DFT results

* gas-phase dissociative ionization e⁻ + AlMe(NH3) → AlMe⁺ + NH3 + 2 e⁻: PBE0-D3(BJ)//ωB97X-D3(BJ) (remark: not checked against measurements) thermochemical threshold energy at 0 K 8.11 eV